DFT results

Task: estimate the r2SCAN result for Hf3Cu2Au (space group P4mm, no. 99).
Answer: net moment 0.1 μB per atom

Q: What does r2SCAN give for NaAl(SeO4)2 (space group C2/m, no. 12)?
A: The distance to the next valence band is 0.28 eV.

Q: What does r2SCAN give for Co2Pt9Cu (space group P4/mmm, no. 123)?
A: The shear modulus is 90.6 GPa, the Young's modulus is 242 GPa, the Poisson ratio is 0.33, the density is 18.5 g/cm³, the hydrostatic bulk modulus is 243 GPa and the universal anisotropy index is 0.29.

Task: estimate the r2SCAN result for the 237Np Mössbauer resonance in SrCaNp2O8 (space group C2/m, no. 12).
Answer: isomer shift against NpAl2 (Np) -51 mm/s